Computed values

compound, system, functional, remark, "EFS^seg, bulk CuAl2 interstitial site to CuAl2 fracture surface (negative if bound) [eV]"
interstitial C at the Al-terminated θ-CuAl2(001)/Ta-terminated WC-type TaN(0001) coincidence interface, "interfacial solute density of one atom per 1.08 nm², 3:15 surface cells in coincidence at 15°, TaN side strained by 0.1% and -3.7%", r2SCAN meta-GGA, "not checked against measurements; an idealized interface, with no sites tried inside the TaN; the fracture surfaces are metastable; may depend strongly on the coverage; the host has moments that may be an artifact; the conductor would break within itself first", -0.82